Computed values

- TeSe2 in No. 5, neutral lithium interstitial (Li_{i}), 24-atom host supercell, Te-rich regime: HSE06+D3(BJ) (remark: doubtful: it includes the strain energy of another functional's geometry) formation energy E_f -0.80 eV
- InGa2Al5P8 in Pm, neutral Al-on-Ga antisite (site 1 of 2), 32-atom cell, from the pure elements: DFT-PBEsol formation energy E_f -0.36 eV
- Ba2ScPd4Sn3 in No. 115, neutral scandium on the tin site (Sc_{Sn}) (5-fold site), relative to the pure elements, supercell of 30 atoms: DFT-r2SCAN formation energy E_f 0.58 eV
- Mg4Sn3 in Immm, neutral Sn interstitial, 35-atom cell, Mg-rich: MACE-MPA-0 (machine-learned potential) formation energy E_f 1.70 eV